DFT results

crystal; symmetry; functional; average Bader volume of Sc [Å3]; average Bader volume of Sn [Å3]; average Bader volume of Sb [Å3]
Sc5Sn2Sb2; Cmce; r2SCAN; 13.0; 35.2; 40.1